[CCSD(T)//ωB97X-D3(BJ)] gas-phase ion-pair formation e⁻ + TiCpMe2 → TiMe2⁺ + Cp⁻ + e⁻ (remark: not checked against measurements): reaction threshold energy from thermochemistry at 0 K = 9.35 eV
[B3LYP-D4/C-PCM with no outer waters] aqueous [Cu(C2H4NO2)2]⁻, distorted T-shaped, singlet, ligand bound by 2 amine N and 1 carboxyl O; ligand, in any protonation state: glycinate: shortest bond length from Cu to the ligand's amine N = 1.951 Å, longest bond length from Cu to the ligand's amine N = 1.966 Å, Cu–O(carboxyl) bond length = 2.352 Å
[LAK on r2SCAN geometries] amorphous indium-zinc oxide (1:5 In:Zn), O atom (bonded to 3 In and 2 Zn; to 2 In and 2 Zn without the defect; 3.49 Å from the defect) at an O vacancy (charge 0; the missing O was bonded to 3 In and 2 Zn; nearest metals In at 1.5 Å, Zn at 2.2 Å, Zn at 2.3 Å, In at 2.6 Å and In at 2.6 Å) (remark: such values missed their lab check; a learned potential made the glass): ¹⁷O C_Q = 2.45 MHz
[r2SCAN on r2SCAN+rVV10 geometries] Ta in place of Hf paired with N in place of O at the 180° domain wall on (010) in polar orthorhombic (Pca21) Hf0.5Zr0.5O2, one defect pair of net charge 0 per 53 Å² of wall, located at (0, 0, 0) and (0.25, -0.25, 0.25) of the non-polar parent cell, 3-coordinate oxygen site, cation species alternating plane by plane along c, tetragonal pattern conserved, polar layers in registry, oxygen remaining in its tetrahedral cation cage during wall motion (remark: not checked against measurements): activation energy for motion of an equal area of pristine domain wall = 0.158 eV
[r2SCAN on r2SCAN+rVV10 geometries] fluorinated monoclinic HfO2(-111) with a surface F density of 18.3 × 10¹⁴ cm⁻², Mo atom (bonded to 2 O and 2 Cl, and to F of the surface) of intact adsorbed MoO2Cl2, 0.76 nm⁻² coverage (remark: the surface is metastable, as it has a lower form; a bond of the surface opens): atoms-in-molecules (AIM) charge on Mo in the ground state = 2.51 e
[LC-ωPBE-D3(BJ)/SMD//B3LYP-D4] the aqueous cleavage of the Si-N bond of Si(NHSiH3)2F-NHSiH3 (a cluster model of silicon nitride) by water (helped by HF), 3 further explicit waters, etchant at 1 mol/L, associative path (remark: this method missed its lab check): TS3 free energy vs. free reactants (Si-N bond rupture, 25 °C) = 35.6 kJ mol⁻¹, Gibbs energy ΔG of the post-reactive complex relative to the reactants at infinite separation (25 °C) = -11.4 kJ mol⁻¹
[DFT (r2SCAN)] dangling-bond center Ga2In≡As• with added F near the interface of Al2O3-capped In0.5Ga0.5As(110), in In0.5Ga0.5As, 1.0 Å from interface 2 (lower (110) face of In0.5Ga0.5As, against Al2O3) (remark: one site in one model; the site was built around H, so may be tight; a lower structure may be missing; the passivant doesn't stay bonded at the defect; the defect moves or rebonds away from this site; not checked against measurements): ΔE(passivation) with F2 molecules as the source or sink of atoms, for ε_F at midgap in In0.5Ga0.5As (negative values exothermic) = -2.57 eV, passivation reaction energy (negative if exothermic) from HF, releasing 1/2 H2 (Fermi level at mid-gap of In0.5Ga0.5As) = 0.24 eV
[r2SCAN+rVV10 on rescaled r2SCAN geometries] tantalum nitride (TaN) in P-62m, V_N–Cl complex, Cl coordination: 5 Ta + 4 N, incl. E_f of the N vacancy, μ_Cl from Cl2(g), μ_N from elemental N (remark: not checked against measurements): E_sol (no ZPE) = 6.73 eV, energy of solution corrected for zero-point vibrations using r2SCAN frequencies = 6.79 eV
[LC-ωPBE-D3(BJ)/SMD//B3LYP-D4] the aqueous oxidation of the Si-Si bond of SiH2(OH)-SiH2F (a cluster model of silicon) by H2O2, 3 further explicit waters, etchant at 1 mol/L, multistep oxidation (remark: this method missed its lab check): overall free-energy barrier ΔG‡ (25 °C, largest climb from the reactants or any earlier minimum) = 83.5 kJ mol⁻¹, per-bond log10 TST rate (rate in s⁻¹) for 1 M etchant at T = 25 °C = -1.8
[rev-vdW-DF2//r2SCAN+rVV10] Pt(MeCp)Me3 adsorbed on Si(100)-(2×1), with one H on each dimer atom, coverage 0.85 per nm², intact (remark: not checked against measurements): E_slab+ads − E_slab − E_ads,free = -0.51 eV
[DFT (LDA)] Mg-doped wurtzite ZnO with Mg on 33.3% of cation sites, (0001) film, ε_xx = ε_yy = -1%, single SQS cell (Zn32Mg16O48) (remark: not checked against measurements): open-circuit longitudinal sound velocity along the c axis = 7.13 km/s
[rev-vdW-DF2 on r2SCAN+rVV10 geometries] one Sr atom on free-standing monolayer graphene with a V2 defect singly H-terminated at all 4 rim sites (remark: the same calculation in r2SCAN+rVV10 missed its lab check): maximum binding energy over all sites, relative to the free atom (positive = bound) = 1.25 eV, transition-state energy for penetration relative to the free atom = 2.04 eV, energy of the most strongly bound site measured from the adatom state on the pristine sheet = -0.32 eV, ΔE_TS for passing through the sheet (ref. adatom on pristine sheet) = 2.97 eV